First-principles data

crystal & symmetry & system & theory & remark & result \\
\hline
polar Pca2₁ ZrO2 with cation-site fractions of 6.25% Y and 3.12% W & - & zero stress, single Zr29Y2WO64 SQS, lowest-energy unconstrained switching path found, 32 f.u. reversed & DFT (PBEsol) & not checked against measurements & switching barrier 24.1 meV per formula unit \\
Ga3AlP4 & P-43m, cubic & Ca dopant on an Al site, ordered alloy, elemental reference states for all atomic chemical potentials & HSE06 hybrid DFT & not checked against measurements & formation energy with Fermi level in mid gap 1.36 eV; most stable charge with Fermi level in mid gap -1 e; formation energy with Fermi level at valence band top (charge -1) 2.51 eV \\
Pd2Si & P-62m, hexagonal & Au interstitial & RPBE on r2SCAN geometries & not checked against measurements & solution energy (against bulk Au) 0.62 eV \\
α-cristobalite SiO2(101) with 4.9 single silanols per nm² & - & adsorbed product of the step O-H* + Ni(iPr-amd)2 → O-Ni(iPr-amd)* + HiPr-amd (iPr-amd = N,N'-diisopropylacetamidinato), coverage 0.61 per nm² & r2SCAN on r2SCAN+rVV10 geometries & the product may have lower forms & shift of the vacuum level by the adsorbate (relative to the adsorbate-free surface) -0.91 eV \\
HfZrO4 & Pc, monoclinic & pair made of a Ta dopant on a Hf site and a La dopant on a Zr site, polar orthorhombic phase, Hf and Zr in alternate (001) planes, charge +1, spin 1/2, about C1 symmetry, nucleus: La with 8 O at 2.29 to 2.88 Å, part of the defect, 2.32 Å from the atom with the most spin & r2SCAN on HSE06 geometries & a lower, rearranged state exists; the isotropic part lacks core polarization & isotropic ¹³⁹La hyperfine coupling a 133 MHz; axial ¹³⁹La hyperfine coupling b (A∥ = a + 2b) 49.3 MHz \\
3-atom Mg cluster on bare β-Si3N4(0001) & - & unreacted adsorbed state & rev-vdW-DF2 & the same calculation in r2SCAN+rVV10 missed its lab check; an atom lies within the surface; the surface is metastable, as it has a lower form & energy of the heaped or upright form less the flat-lying form 0.74 eV \\
HfO2 & Pca2_1, orthorhombic & pair made of a Zr dopant on a Hf site and a Si dopant on a Hf site, charge +1, spin 1/2, about C1 symmetry, nucleus: Hf with 7 O at 2.10 to 2.24 Å, 3.62 Å from the atom with the most spin & r2SCAN on HSE06 geometries & the electron may be partly the host's own & net spin on the atom (in its Voronoi cell) -0.002 electrons \\
bare anatase TiO2(101) & - & ordered monolayer of the alcohol C8H18O (R-OH → RO* + H*, R = octyl, H* on a surface anion) & BEEF-vdW on rev-vdW-DF2 geometries & this kind of calculation missed its lab check; at one density or more, protons moved, so the layer isn't quite the equation's product & packing density with the lowest energy per molecule (out of 2.58, 3.45 and 5.17) 3.45 molecules/nm² \\